PBEsol predicts that migration of the Sb interstitial in tetragonal Hf1 O4 Si1 [I4₁/amd, No. 141] (path: the lowest for long-range travel along one line, charge -1) (remark: a rival form or path lies close; not checked against measurements) has a migration volume (positive if pressure raises the barrier) of 0.7 Å³, a slope of the migration barrier with tensile biaxial strain in the (001) plane of -118 meV/% and a slope of the migration barrier with tensile strain under uniaxial stress along [100] of -56 meV/%.